DFT results

r2SCAN+U shifted to the HSE06 gap predicts that the sodium nickel oxide Na3Ni5O10 (P-1) has a refractive index at long wavelengths of 2.42, an electronic permittivity of 5.87, a refractive index at 589 nm of 2.75, a birefringence at long wavelengths of 0.527, a birefringence at 589 nm of 0.811 and an onset of direct absorption at 1 per μm of 2.19 eV. r2SCAN+rVV10 predicts that C14H14O4 (P21) has a hole mass (along a) of 1.5 m_e and a hole mass (along b) of 4.3 m_e. DFT (r2SCAN) gives the potassium radium fluoride K2RaF4 (I41/amd) a computed least direct gap with spin-orbit coupling of 6.10 eV. DFT (r2SCAN) predicts that the 193Ir Mössbauer spectrum of HfZrTiIr (Imm2) has an isomer shift against Ir metal (Ir) of 1.67 mm/s. DFT (r2SCAN) predicts that Y3CuAl3Ge2 (P-62m) (remark: metallic, and in good metals electrons carry most of the heat) has an electronic thermal conductivity by Wiedemann Franz at 300 K of 19 W/(m K), a bulk over shear modulus of 1.58, a longitudinal sound speed of 5.60 km/s, a transverse sound speed of 3.28 km/s, a mean sound speed of 3.64 km/s, a Debye temperature of 402 K and a minimum lattice thermal conductivity of 0.93 W/(m K). DFT (r2SCAN) gives MoNi6Zn intermetallic (Pmm2) an interband ε2 (0.5 eV) of 117, an interband ε2 (0.75 eV) of 84, an interband ε2 (1 eV) of 62, an interband ε2 (1.25 eV) of 46, an interband ε2 (1.5 eV) of 47 and an interband ε2 (2 eV) of 35. DFT (r2SCAN) predicts that KGa(SO4)2 (potassium gallium sulfate) (C2/m) has an electron density of states mass of 0.73 m_e, an effective density of conduction states at 300 K of 1.6e+19 per cm³, a distance to the next conduction band of 1.97 eV, a hole mass of 3.3 m_e, a hole density of states mass of 4.4 m_e and an effective density of valence states at 300 K of 2.3e+20 per cm³. DFT (r2SCAN) gives Ca3Ga2 intermetallic (Immm) an absorption of a small sphere in water (400 to 700 nm) of 29 μm²/μm³ and an absorption of a small sphere in water (700 to 1350 nm) of 6.2 μm²/μm³. DFT (r2SCAN) predicts that the zirconium cobalt phosphide Zr3CoP2 (Pnma) has a field gradient Vzz (Co) of -2.82 ×10²¹ V/m², a field gradient's asymmetry (Co) of 0.92, a quadrupole coupling size (Co) of 28.6 MHz and a highest NQR line (Co) of 5.58 MHz. r2SCAN+U+rVV10 predicts that FeOF (iron oxyfluoride) (Pmmn) has an electron mass within layers of 3.3 m_e, an electron density of states mass of 10 m_e, an effective density of conduction states at 300 K of 8.1e+20 per cm³, a distance to the next conduction band of its spin of 0.04 eV, a hole mass of 3.6 m_e and a hole mass within layers of 2.8 m_e. r2SCAN+rVV10 predicts that Sc4GeBr6 (Pbam) has a formation energy of -1.68 eV per atom. r2SCAN+rVV10 gives FrScPo2 (P63/mmc) a field gradient Vzz (Fr) of -30.3 ×10²¹ V/m², a field gradient's asymmetry (Fr) of 0.00, a field gradient Vzz (Sc) of -0.061 ×10²¹ V/m², a field gradient's asymmetry (Sc) of 0.00, a quadrupole coupling size (Sc) of 0.324 MHz and a highest NQR line (Sc) of 0.069 MHz. DFT (r2SCAN) gives RbInMo2O8 (rubidium indium molybdate) (Pnma) a field gradient Vzz (Rb) of -2.12 ×10²¹ V/m², a field gradient's asymmetry (Rb) of 0.12, a quadrupole coupling size (Rb) of 6.83 MHz, a highest NQR line (Rb) of 3.42 MHz, a field gradient Vzz (In) of -1.30 ×10²¹ V/m² and a field gradient's asymmetry (In) of 0.90. r2SCAN+U predicts that the magnesium manganese iron oxide Mg30MnFeO32 (P4/mmm) has a site moments (Mn) of 4.19 μB and a site moments (Fe) of -3.39 μB. r2SCAN+rVV10 gives C12H8N2O4Pd (P21/c) an electrons per atom (filled shells, N 2p) of 3.4, a band centre from the valence band top (filled shells, N 2p) of -5.66 eV, an electrons per atom (filled shells, H 1s) of 0.7, a band centre from the valence band top (filled shells, H 1s) of -6.30 eV, an electrons per atom (filled shells, Pd 4d) of 8.6 and a band centre from the valence band top (filled shells, Pd 4d) of -1.88 eV. DFT (r2SCAN) gives Sc4RhZn3 intermetallic (P4/mmm) a field gradient Vzz (Rh) of -2.23 ×10²¹ V/m² and a field gradient's asymmetry (Rh) of 0.00. r2SCAN+rVV10 predicts that the palladium protactinium fluoride PdPaF6 (P-1) has a volume of 14.7 Å³ per atom. r2SCAN+rVV10 gives Ba4 Bi5 Ge2 (P2/m) a reflectance (450 nm) of 48 %, a reflectance (550 nm) of 47 %, a reflectance (633 nm) of 43 % and a reflectance (650 nm) of 43 %. DFT (r2SCAN) gives the praseodymium palladium germanide Pr2Pd3Ge5 (Ibam) an electrons per atom (filled shells, Ge 4p) of 2.7 and a band centre from the Fermi level (filled shells, Ge 4p) of -3.57 eV. r2SCAN+rVV10 gives KPb2YI8 (P2/m) a field gradient Vzz (K) of -0.42 ×10²¹ V/m², a field gradient's asymmetry (K) of 0.54, a quadrupole coupling size (K) of 0.608 MHz, a highest NQR line (K) of 0.318 MHz, a field gradient Vzz (Pb) of -6.19 ×10²¹ V/m² and a field gradient's asymmetry (Pb) of 0.89. DFT (r2SCAN) predicts that Ta2NbRh intermetallic (Fm-3m) has a computed band gap of 0.00 eV. DFT (r2SCAN) predicts that Mg3Cu8Ga intermetallic (R3m) has a reflectance (450 nm) of 63 %, a reflectance (550 nm) of 71 %, a reflectance (633 nm) of 69 % and a reflectance (650 nm) of 68 %. DFT (r2SCAN) predicts that the zirconium iron cobalt silicide ZrFeCoSi2 (I-4m2) has a mean Bader charge (Zr) of 1.74 e, a mean Bader charge (Fe) of -0.64 e, a mean Bader charge (Co) of -0.80 e and a mean Bader charge (Si) of -0.15 e. DFT (r2SCAN) predicts that the niobium tin germanide Nb5SnGe2 (I4/mcm) has a field gradient Vzz (Sn) of 5.14 ×10²¹ V/m², a field gradient's asymmetry (Sn) of 0.00, a field gradient Vzz (Ge) of 7.49 ×10²¹ V/m², a field gradient's asymmetry (Ge) of 0.31, a quadrupole coupling size (Ge) of 35.5 MHz and a highest NQR line (Ge) of 5.87 MHz. DFT (r2SCAN) gives the scandium iron tin carbide Sc2FeSnC (P4/mmm) an interband ε2 (3 eV) of 14 and an interband ε2 (5 eV) of 7.8. DFT (r2SCAN) predicts that the thallium rhodium protactinium sulfide TlRhPaS3 (Cmcm) has a field gradient Vzz (Tl) of -4.33 ×10²¹ V/m², a field gradient's asymmetry (Tl) of 0.45, a field gradient Vzz (Rh) of -12.6 ×10²¹ V/m² and a field gradient's asymmetry (Rh) of 0.78. hybrid DFT (HSE06) predicts that Cs2 Se1 Sn2 Te2 (C2/m) has a computed least direct gap of 0.83 eV, a computed band gap with spin-orbit coupling of 0.51 eV and a computed least direct gap with spin-orbit coupling of 0.77 eV. r2SCAN+U gives H3 La3 O8 V1 (P21/m) an elastic constant (C11) of 169 GPa, an elastic constant (C12) of 34.4 GPa, an elastic constant (C13) of 79.6 GPa, an elastic constant (C22) of 164 GPa, an elastic constant (C23) of 70.9 GPa and an elastic constant (C33) of 157 GPa. r2SCAN+rVV10 shifted to the HSE06 gap predicts that CsNaCdCl4 (P21/m) has an onset of direct absorption at 1 per μm of 5.32 eV, a computed onset above band gap of 0.06 eV, an onset of direct absorption at 10 per μm of 5.86 eV, a direct absorption at 589 nm of 0.00 per μm and an efficiency of an ideal solar cell 0.5 μm thick by direct absorption of 0.0 %. r2SCAN+U gives the strontium yttrium iron oxide Sr3YFe2O9 (P-3m1) a log moment slope with log volume of 0.46 and a hydrostatic bulk modulus of 131 GPa. r2SCAN shifted to the HSE06 gap predicts that LiNbCoAl intermetallic (F-43m) has a direct absorption at 589 nm of 40 per μm and an efficiency of an ideal solar cell 0.5 μm thick by direct absorption of 15.7 %. DFT (r2SCAN) predicts that BaMg9Ag3 intermetallic (C2/m) has an elastic constant (C46) of 2.0 GPa.